Computed values

Rb2Ce2VSe6 (space group C2/m, No. 12) by r²SCAN+rVV10 -> magnetisation 0.10 T
Sr2CrSnO6 (space group C2/m, No. 12) by r²SCAN+U -> magnetisation 0.19 T
Sr8Rh3RuO16 (space group I-4, No. 82) by DFT-r2SCAN -> magnetisation 0.15 T, spin polarisation at Fermi level -56 %
BiCu2F6 (space group C2/m, No. 12) by DFT-r2SCAN -> magnetisation 0.091 T, spin polarisation at Fermi level -100 %
MnPd5Au6 (space group Cmmm) by DFT-r2SCAN -> magnetisation 0.30 T, spin polarisation at Fermi level -7 %
La5Bi2Sb2 (space group Cmce, No. 64) by r²SCAN+rVV10 -> magnetisation 0.076 T, spin polarisation at Fermi level 2 %
Cs2AgPuCl6 (space group Fm-3m, No. 225) by r²SCAN+U -> magnetisation 0.18 T
YHf2Zn9 (space group R-3m, No. 166) by DFT-r2SCAN -> magnetisation 0.11 T, spin polarisation at Fermi level -14 %